{"compound": "copper aluminum disulfide (110) [I-42d]/gallium phosphide (110) [F-43m] interface", "method": "r2SCAN+rVV10", "remark": "not checked against measurements", "band offset VBM(film) − VBM(substrate) [eV]": -0.08, "band offset CBM(film) − CBM(substrate) [eV]": 0.39}
{"compound": "Pnma LaYO3(100) on Ia-3 Lu2O3(110)", "method": "r2SCAN+rVV10 with HSE06 band edges", "band offset VBM(film) − VBM(substrate) [eV]": 0.06, "band offset CBM(film) − CBM(substrate) [eV]": 0.70}
{"compound": "lanthanum aluminate (100) [Pm-3m]/sodium pentasulfide (011) [Pnma] interface", "method": "r2SCAN+rVV10 with HSE06 band edges", "band offset VBM(film) − VBM(substrate) [eV]": -0.21, "band offset CBM(film) − CBM(substrate) [eV]": 1.88}
{"compound": "P63mc GaN(11-20) on P3121 GeO2(10-10)", "method": "r2SCAN+rVV10 with HSE06 band edges", "band offset VBM(film) − VBM(substrate) [eV]": 1.64, "band offset CBM(film) − CBM(substrate) [eV]": -0.59}